According to r2SCAN, amorphous oxide of indium, gallium and zinc, metal atomic ratio 2:3:1 (remark: a learned potential made the glass; not checked against measurements) has a mean electron effective mass of 0.246 m_e.

According to TASK, amorphous oxide of indium, gallium and zinc, metal atomic ratio 3:1:2 (remark: a learned potential made the glass; not checked against measurements) has a mean electron effective mass of 0.268 m_e.

At the HSE06 level, amorphous In-Sc oxide (In:Sc = 5:1) (remark: a learned potential made the glass; not checked against measurements) shows a mean electron effective mass of 0.267 m_e.

At the HSE06 level, amorphous oxide of indium, gallium and magnesium, metal atomic ratio 1:1:1 (remark: a learned potential made the glass; not checked against measurements) shows a mean electron effective mass of 0.301 m_e.

At the TASK level, amorphous indium zinc oxide with In:Zn = 2:1 (remark: a learned potential made the glass; not checked against measurements) shows a mean electron effective mass of 0.246 m_e.

At the HSE06 level, amorphous gallium zinc oxide with Ga:Zn = 1:2 (remark: a learned potential made the glass; not checked against measurements) shows a mean electron effective mass of 0.294 m_e.

At the r2SCAN level, amorphous oxide of indium, aluminum and zinc, metal atomic ratio 3:1:2 (remark: a learned potential made the glass; not checked against measurements) shows a mean electron effective mass of 0.240 m_e, an electronic dielectric constant of 4.09 and a density of 5.88 g/cm³.